{"formula": "amorphous SiO2 with 4.1 OH/nm²", "case": "RuO4 adsorbed on a full inhibitor layer of trimethoxy(phenyl)silane (bound by SiPh(OMe)3 + H* → SiC8H11O2* + CH4O; 2.1 per nm²), less one molecule per cell,, 1.45 nm² surface unit cell, gas-phase pressure of 10 Pa", "xc": "transition-state theory on rev-vdW-DF2//r²SCAN+rVV10", "remark": "not checked against measurements; one patch of a glass that a learned potential made; the reference layer relaxed to a lower form; the slab has a lower form; with estimated vibrations", "log10 of the equilibrium fractional coverage of the molecular (non-dissociated) precursor state at 250 °C, ignoring its reactions": -7.7}